Computed values

compound & space group & functional & remark & energy of the lowest plasmon for the best-conducting or the mean polarisation [eV] \\
\hline
Pt2ScTe4I & P3m1 & r²SCAN+rVV10, for the best-conducting or the mean polarisation & above a zero of ε1 at 0.42 eV that is too damped to count & 17.61 \\